DFT results

crystal, case, theory, average Bader charge per Mg atom [e], average Bader charge per Zr atom [e], average Bader charge per O atom [e]
antipolar o-ZrO2 (Pbca) with 3.12% Mg cation substitution compensated by 1.56% vacancies on the O sublattice, "clamped to the polar phase's (111) plane at -2% biaxial strain, in its own lowest orientation, one quasi-random Zr31MgO63 cell", r2SCAN+rVV10, 1.76, 2.68, -1.35